Simulation summary

compound, theory, remark, log10 of the doping limit per cm³
GaSb grown at 700 °C (anion share 1) with Zn at a doping level of 10^18 cm⁻³, VASP (PBEsol), "in holes, at the solubility limit", 20.81
silicon containing 10^19.8 gallium atoms per cm³ and grown at 650 °C, VASP (PBEsol with hybrid band edges), "in holes, at the solubility limit", 18.63